First-principles data

r2SCAN molecular dynamics gives the recoil ejection of In from the surface of clean InP(110) surface (In atom 0.64 Å below the topmost atom, with 3 In-P bonds to the surface, recoil along the outward surface normal, 1.47 nm² cell, 0 K) (remark: not checked against measurements) an estimated outward translational energy of the desorbed In atom after a recoil of 6.812 eV of 0.18 eV, an estimated outward translational energy of the desorbed In atom after a recoil of 7.267 eV of 0.59 eV and an estimated outward translational energy of the desorbed In atom after a recoil of 8.609 eV of 1.85 eV.